DFT results

| crystal | space group | method | result | observed |
|---|---|---|---|---|
| Pt$_2$In$_6$Te | I4/mmm, tetragonal | DFT-PBE | density 8.46 g/cm³; energy above competing phases 74 meV/atom; cohesive energy 3.36 eV/atom; states at Fermi level 0.48 per eV per atom | - |
| ZnBe(SeCN)4 | I-4 | DFT (r2SCAN) | density 2.88 g/cm³; energy above competing phases 264 meV/atom; cohesive energy 4.67 eV/atom | - |
| TiO(SeO$_3$) | P2$_1$/c, monoclinic | r2SCAN+rVV10 | density 4.18 g/cm³; energy above competing phases 69 meV/atom; cohesive energy 5.20 eV/atom | - |
| GaSe (gallium selenide) | P$\bar{6}$m2, hexagonal | r2SCAN+rVV10 | density 5.03 g/cm³; energy above competing phases -90 meV/atom; cohesive energy 3.54 eV/atom | GaSe (hexagonal): density = 5.03 g/cm³ (300 K) |
| Ag2PbSiS4 | Ama2, #40 | DFT (r2SCAN) | density 5.45 g/cm³; energy above competing phases 0 meV/atom; cohesive energy 3.66 eV/atom | - |
| SrNi$_2$Ge$_2$ | I4/mmm, tetragonal | DFT-PBEsol | density 6.73 g/cm³; states at Fermi level 0.65 per eV per atom | - |
| KNaSb$_2$S$_4$ | P$\bar{1}$, triclinic | r2SCAN+rVV10 | density 3.46 g/cm³; energy above competing phases 4 meV/atom; cohesive energy 3.33 eV/atom | - |
| InMoS$_2$ | P$\bar{6}$m2, hexagonal | r2SCAN+rVV10 | density 5.79 g/cm³; energy above competing phases 68 meV/atom; cohesive energy 4.38 eV/atom; states at Fermi level 0.36 per eV per atom | - |
| K$_2$PtTe | Cmcm, orthorhombic | r2SCAN+rVV10 | density 5.61 g/cm³; energy above competing phases 170 meV/atom; cohesive energy 3.35 eV/atom | - |
| Sr$_4$PtSe$_3$ | Pm$\bar{3}$m, cubic | r2SCAN+rVV10 | density 5.44 g/cm³; energy above competing phases 73 meV/atom; cohesive energy 4.68 eV/atom | - |
| PtAlSe | P2$_1$/c, monoclinic | DFT (r2SCAN) | density 8.90 g/cm³; cohesive energy 4.70 eV/atom | - |
| HfSiS | P4/nmm, tetragonal | DFT-PBEsol | density 8.16 g/cm³; states at Fermi level 0.14 per eV per atom | - |
| VWO$_5$(OH) | P1, triclinic | DFT (r2SCAN) | density 5.42 g/cm³; energy above competing phases 42 meV/atom; cohesive energy 5.68 eV/atom | - |
| LiTiBO$_4$ | I$\bar{4}$, tetragonal | DFT (r2SCAN) | density 2.86 g/cm³; cohesive energy 6.21 eV/atom | - |
| LiSrP | P4/nmm, tetragonal | DFT (r2SCAN) | density 3.19 g/cm³; cohesive energy 3.40 eV/atom | - |
| Ba$_2$ZnH$_6$ | Fm$\bar{3}$m, cubic | DFT (LDA) | density 5.02 g/cm³ | - |